Q: What does DFT (r2SCAN) give for La2Mo5N9 (space group P4/mmm)?
A: The shear modulus is 128 GPa and the Young's modulus is 327 GPa.

Task: estimate the G₀W₀@r2SCAN (with r2SCAN's spin-orbit coupling added) result for Cs2LiAlI6 (space group Fm-3m).
Answer: theoretical least direct gap by G0W0 with spin-orbit coupling 2.72 eV and theoretical excess of the least direct gap over the band gap by G0W0 with spin-orbit coupling 0.00 eV

Q: What does DFT (r2SCAN) give for SrSn2Sb2 (space group R-3m)?
A: The theoretical band gap is 0.00 eV.

Task: estimate the DFT (r2SCAN) result for ordered W0.75Mo0.25O2 (space group P2).
Answer: formation energy -2.06 eV/atom

Task: estimate the r2SCAN0 result for Na2SiO3 (space group Cmc2_1).
Answer: theoretical band gap 6.91 eV

Q: What does hybrid DFT (HSE06) give for Cs3ReO5 (space group Cmcm)?
A: The theoretical band gap is 4.12 eV.

Q: What does hybrid DFT (HSE06) give for LiYbBi (space group Pnma)?
A: The theoretical band gap is 0.40 eV.

Task: estimate the r2SCAN+rVV10 result for HgAuBr3 (space group Cc).
Answer: magnetic moment 0.00 μB/atom